DFT results

According to rev-vdW-DF2, B2 LuZn (No. 221) has an average DOS within approximately ±0.2 eV of the Fermi level of 0.863 states/eV per atom, a mean magnitude of the group velocity on the Fermi surface of 3.961 10⁵ m/s, an arithmetic mean of the Voigt and Reuss shear moduli of 38.36 GPa, a Young's modulus (Voigt–Reuss–Hill average) of 97.29 GPa, a C11 of 100.2 GPa and a C12 of 54.79 GPa.
According to LDA, GaAl6Sb7 (No. 160) has an E_f of -0.19 eV atom⁻¹.
At the HSE06 level, vacancy-ordered double perovskite rubidium hafnium chloride (No. 225) shows an E_f of -2.13 eV atom⁻¹.
At the optPBE-vdW level, ScPdSn (No. 186) shows an E_f of -0.79 eV atom⁻¹.